Ge2 Ni1 P3 in Imm2 was studied in r²SCAN, where its nearest-neighbour Ni–P distance equals 2.17 Å and its nearest-neighbour Ge–P distance equals 2.34 Å.